bare Al(111), Cl atom (in Cl4W; bonded to W; one of 2 alike) of the adsorbed product of the step WCl5 → WCl4* + Cl*, coverage 0.91 per nm²; r2SCAN on r2SCAN+rVV10 geometries (remark: the product may have lower forms); Q_Bader of Cl (ground state) -0.61 e; final-state partial charge on Cl from Bader analysis, including the charge of the core hole -0.03 e; gain in QTAIM electron population of the adsorbate due to the core hole (exaggerates the charge transfer) 0.66
hydroxylated wurtzite ZnO(10-10) slab with surface densities of 3.0 terminal OH, 3.0 bridging OH and 3.0 H2O per nm², Cl atom (in BCl2; bonded to B; accepting an H bond from O; one of 2 alike) of the adsorbed product of the step O-H* + BCl3 → O-BCl2* + HCl, surface concentration Γ = 0.75 nm⁻²; r2SCAN on r2SCAN+rVV10 geometries (remark: the product may have lower forms); Q_Bader of Cl (ground state) -0.73 e; final-state partial charge on Cl from Bader analysis, including the charge of the core hole 0.02 e; gain in QTAIM electron population of the adsorbate due to the core hole (exaggerates the charge transfer) 0.20; highest minus lowest initial-state Cl 2p3/2 core-level shift (CLS) among like atoms 0.07 eV
W(110) surface with a 1/2 ML (2×1) oxygen overlayer in threefold sites, Cl atom (in Cl3Ti; bonded to Ti, and to 2 W of the surface) of the adsorbed product of the step TiCl4 → TiCl3* + Cl*, surface concentration Γ = 0.88 nm⁻²; r2SCAN on r2SCAN+rVV10 geometries (remark: the product may have lower forms); Q_Bader of Cl (ground state) -0.59 e; final-state partial charge on Cl from Bader analysis, including the charge of the core hole -0.04 e; gain in QTAIM electron population of the adsorbate due to the core hole (exaggerates the charge transfer) 0.59
excess chlorine atom in a-Ta4N, single cell, most stable site, neighbours Ta 2.47, 2.54, 2.64, 2.64, 2.70 Å; r²SCAN (remark: a most stable site has a host atom moved to another place, and a lower one may have been missed; a learned potential made the glass); QTAIM charge on Cl -0.87 e; approximate V̄_Cl per atom 12.2 Å³; maximum atomic displacement in the host (occurring for Ta) 1.74 Å
alpha-alumina (R-3c, #167), zinc-for-aluminum substitution complexed with a chlorine-for-oxygen substitution (Zn_Al–Cl_O), charge 0, atom: Cl with 3 Al at 2.13 to 2.23 Å, 1 Zn at 2.35 Å and 6 O at 2.69 to 2.75 Å, part of the defect; r²SCAN; QTAIM atomic charge of Cl in the ground state -0.87 e
bare Ge(100) p(2×2) surface with tilted dimers, Cl atom (bonded to Ge of the surface) of reacted Si2Cl6 (split into Cl5Si2 (on Ge) and Cl (on Ge)), surface concentration Γ = 0.78 nm⁻²; r2SCAN on r2SCAN+rVV10 geometries (remark: other products may be lower); Q_Bader of Cl (ground state) -0.57 e; final-state partial charge on Cl from Bader analysis, including the charge of the core hole 0.06 e; gain in QTAIM electron population of the adsorbate due to the core hole (exaggerates the charge transfer) 0.27
bare TiN(100), Cl atom (bonded to Ti of the surface) of reacted SiMe2Cl2 (split into C2H6ClSi (on Ti) and Cl (on Ti)), coverage 0.86 per nm²; r2SCAN on r2SCAN+rVV10 geometries (remark: other products may be lower); Q_Bader of Cl (ground state) -0.70 e; final-state partial charge on Cl from Bader analysis, including the charge of the core hole -0.02 e; gain in QTAIM electron population of the adsorbate due to the core hole (exaggerates the charge transfer) 0.42
bare hexagonal La2O3(0001), Cl atom (bonded to Hf, and to La of the surface; one of 2 alike) of intact adsorbed HfCl4, coverage 0.83 per nm²; r2SCAN on r2SCAN+rVV10 geometries (remark: a little less sure, as it converged slowly); final-state partial charge on Cl from Bader analysis, including the charge of the core hole 0.05 e; gain in QTAIM electron population of the adsorbate due to the core hole (exaggerates the charge transfer) 0.15
hydroxylated monoclinic HfO2(-111), with 2.3 terminal OH and 2.3 bridging OH per nm², Cl atom (bonded to W) of intact adsorbed WCl6, coverage 0.76 per nm²; r2SCAN on r2SCAN+rVV10 geometries (remark: at best metastable, as a reacted form is lower; a bond of the surface opens); Q_Bader of Cl (ground state) -0.46 e
clean (111) surface of iridium, Cl atom (bonded to 3 Ir of the surface) of the adsorbed product of the step MoCl5 → MoCl4* + Cl*, surface concentration Γ = 0.98 nm⁻²; r2SCAN on r2SCAN+rVV10 geometries (remark: the product may have lower forms); Q_Bader of Cl (ground state) -0.34 e; final-state partial charge on Cl from Bader analysis, including the charge of the core hole 0.02 e; gain in QTAIM electron population of the adsorbate due to the core hole (exaggerates the charge transfer) 0.69
clean (110) surface of tantalum, Cl atom (bonded to 4 Ta of the surface; one of 2 alike) of the adsorbed product of the step TiCl3* → TiCl2* + Cl* (earlier: TiCl4 dissociates at its bond to Cl), surface concentration Γ = 0.81 nm⁻²; r2SCAN on r2SCAN+rVV10 geometries (remark: may be in another magnetic state; the product may have lower forms); Q_Bader of Cl (ground state) -0.74 e; final-state partial charge on Cl from Bader analysis, including the charge of the core hole -0.18 e; gain in QTAIM electron population of the adsorbate due to the core hole (exaggerates the charge transfer) 0.49
OH-terminated bixbyite Y2O3(111) with a bridging OH density of 3.1 nm⁻², Cl atom (bonded to 2 Y of the surface) of reacted MoO2Cl2 (split into ClMoO2 (on O and Y) and Cl (on Y)), surface concentration Γ = 0.52 nm⁻²; r2SCAN on r2SCAN+rVV10 geometries (remark: other products may be lower); Q_Bader of Cl (ground state) -0.80 e; final-state partial charge on Cl from Bader analysis, including the charge of the core hole 0.00 e; gain in QTAIM electron population of the adsorbate due to the core hole (exaggerates the charge transfer) 0.18
Pd2Si (palladium silicide) (P-62m, #189), Cl bound to the Pd vacancy, lowest of the inequivalent Pd sites, Cl with 6 Pd and 5 Si neighbours, host Si atoms displaced from their lattice sites; r²SCAN; net Bader charge of chlorine -0.54 e; volume of the Cl atom's Bader basin 18.4 Å³
Ti5Si3 (pentatitanium trisilicide) (P6_3/mcm, #193), interstitial chlorine (Cl_i) diffusion, top of the minimum-energy path for diffusion along [001], 3 Ti in the first coordination shell of Cl; r²SCAN; net Bader charge of chlorine -0.98 e; volume of the Cl atom's Bader basin 18.3 Å³
an extra Cl atom in amorphous Ta75Si25, in one cell, at the highest saddle of the easiest endless path, with nearby atoms Ta 2.33, Ta 2.34, Ta 2.40, Ta 2.41, Ta 2.95 Å away; r²SCAN (remark: a learned potential made the glass); QTAIM charge on Cl -0.96 e; approximate V̄_Cl per atom 21.5 Å³; maximum atomic displacement in the host (occurring for Ta) 1.12 Å
unpassivated Si(111) surface in the 2×2 adatom–rest-atom structure, Cl atom (bonded to Hf; Cl-Hf 2.37 Å; one of 2 alike) of intact adsorbed HfCl4, surface concentration Γ = 0.65 nm⁻²; r2SCAN on r2SCAN+rVV10 geometries (remark: the real surface's full reconstruction is left out; partly dissociated, with a bond stretched by over 18%; at best metastable, as a reacted form is lower); Q_Bader of Cl (ground state) -0.64 e; final-state partial charge on Cl from Bader analysis, including the charge of the core hole 0.04 e; gain in QTAIM electron population of the adsorbate due to the core hole (exaggerates the charge transfer) 0.26
clean (111) surface of palladium, Cl atom (in Cl4Mo; bonded to Mo, and to Pd of the surface; one of 4 alike) of the adsorbed product of the step MoCl5 → MoCl4* + Cl*, surface concentration Γ = 0.95 nm⁻²; r2SCAN on r2SCAN+rVV10 geometries (remark: may be in another magnetic state; the product may have lower forms; may include a change of magnetic state); final-state partial charge on Cl from Bader analysis, including the charge of the core hole -0.01 e; gain in QTAIM electron population of the adsorbate due to the core hole (exaggerates the charge transfer) 0.74
CoSi (cobalt monosilicide) (P2_13, #198), Cl bound to the Co vacancy, Cl with 5 Si and 2 Co neighbors; r²SCAN; net Bader charge of chlorine -0.98 e; volume of the Cl atom's Bader basin 14.2 Å³
m-zirconia, lanthanum-for-zirconium substitution complexed with a chlorine-for-oxygen substitution (La_Zr–Cl_O), charge +2, on the O site with 3 Zr at 2.05 to 2.16 Å, atom: Cl with 2 O at 1.81 to 2.05 Å, 3 Zr at 2.51 to 3.23 Å and 1 La at 2.85 Å, part of the defect; r²SCAN; QTAIM atomic charge of Cl in the ground state 0.01 e
cubic Rh (Fm-3m), chlorine on a lattice site, supercell size: 108 sites; r²SCAN; net Bader charge of chlorine -0.40 e; shortest Cl-Rh interatomic distance 2.43 Å; off-center displacement of Cl 0.39 Å; coordination number of Cl 7; Ω_rel 4.0 Å³; minimum elastic dipole eigenvalue P_min 6.6 eV
bare Cu2O(111), Cl atom (bonded to Si, and to Cu of the surface) of intact adsorbed SiMe3Cl, coverage 0.81 per nm²; r2SCAN on r2SCAN+rVV10 geometries (remark: another termination may be more stable; the surface is metastable, as it has a lower form; includes a rearrangement of the slab; at best metastable, as a reacted form is lower); Q_Bader of Cl (ground state) -0.72 e; final-state partial charge on Cl from Bader analysis, including the charge of the core hole -0.07 e; gain in QTAIM electron population of the adsorbate due to the core hole (exaggerates the charge transfer) 0.22
Ru(0001), with a quarter layer of O in hcp hollows (2×2), Cl atom (bonded to Si; one of 2 alike) of intact adsorbed SiMeCl3, coverage 0.99 per nm²; r2SCAN on r2SCAN+rVV10 geometries (remark: at best metastable, as a reacted form is lower; the hole is probably overscreened in this small cell; a charge-transfer final state, so the main line may lie higher); final-state partial charge on Cl from Bader analysis, including the charge of the core hole -0.09 e; gain in QTAIM electron population of the adsorbate due to the core hole (exaggerates the charge transfer) 0.52